Simulation summary

We ran r²SCAN+rVV10 on Cd2AsSe4F in P21 and found that its net magnetic moment μ is 0.00 μB/atom.
When ZrB8 (zirconium boride) in I4/mmm, No. 139 is calculated with r²SCAN (remark: the magnetic order is undecided), the net magnetic moment μ is 0.02 μB/atom.
When Tm2S3 (thulium sulfide) in Immm, No. 71 is calculated with r²SCAN (remark: 4f moments left out), the net magnetic moment μ is 0.00 μB/atom.
We ran r²SCAN on Er2LuC2 in P3m1 (remark: 4f moments left out) and found that its net magnetic moment μ is 0.00 μB/atom.
When BeF2 in P42/nmc is calculated with r²SCAN0, the net magnetic moment μ is 0.00 μB/atom.
When WCoBe intermetallic in Imma, No. 74 is calculated with r²SCAN, the net magnetic moment μ is 0.57 μB/atom.
We ran r²SCAN on CaPd4Si2 in P42/mnm and found that its net magnetic moment μ is 0.00 μB/atom.
When Cs2Au2Sn intermetallic in I-42d, No. 122 is calculated with r²SCAN, the net magnetic moment μ is 0.00 μB/atom.
We ran r²SCAN on AlBO3 in C2/m, No. 12 and found that its net magnetic moment μ is 0.00 μB/atom.
When MgBe2H6 (magnesium beryllium hydride) in P21, No. 4 is calculated with r²SCANh, the net magnetic moment μ is 0.00 μB/atom.
When Ni2NbO5 (nickel niobium oxide) in P-1, No. 2 is calculated with r²SCAN+U, the net magnetic moment μ is 0.00 μB/atom.
When RhVS4 (rhodium vanadium sulfide) in P4122, No. 91 is calculated with r²SCAN+rVV10 (remark: the magnetic order is undecided), the net magnetic moment μ is 0.00 μB/atom.